Computed values

[PBEsol] Si5CSn4 (space group R3m), (11-20) plane strained biaxially by +0.5%: density of states within about 0.2 eV of the Fermi level = 0.101 states/eV per atom, energy relative to the unstrained cell = 0.506 meV/atom, mean in-plane stress, positive in tension = 0.729 GPa
[PBEsol] CrCdTlBr6 (space group P312): volume = 32 Å³ per atom
[r2SCAN+rVV10] C14H24N2NiO15P4 (space group C2/c), at 1.5 GPa: largest spin moment on one atom = 1.679 μB
[PBEsol] MoVHf2N2 (space group Amm2): volume = 13 Å³ per atom